Calculated properties

[r2SCAN] U2ScTiSi2 [P4/nmm] (remark: the magnetic order is undecided): net magnetic moment μ = 0.3 Bohr magnetons per atom
[r2SCAN+D4] CuI [Fm-3m]: net magnetic moment μ = 0.0 Bohr magnetons per atom
[r2SCAN+rVV10] Na2SnCl6 [R3]: m_e* = 1.15 m_0
[r2SCAN] crystal of silicon grown at 700 °C with boron impurities at a density of 10^20.04 cm⁻³: log₁₀ of the free-hole density n_h in cm⁻³ = 20.04, dopant supersaturation = 0.353 eV
[r2SCAN+rVV10] BaYbSbH [P4/nmm]: mass density = 6.82 g cm⁻³, energy relative to competing phases = 10 meV per atom, cohesive energy = 3.47 eV per atom
[r2SCAN] Y2MgTe4 [Fd-3m]: mass density = 4.80 g cm⁻³, energy relative to competing phases = 9 meV per atom, cohesive energy = 4.23 eV per atom
[PBE] (011) Ca3Au surface [Pnma]: surface formation energy = 0.6 J/m²
[DD-RSH-CAM] ordered Na0.5Li0.5Cl [R-3m]: theoretical difference between the lowest direct and fundamental band gaps (E_dir − E_g) in DD-RSH-CAM = 0.00 eV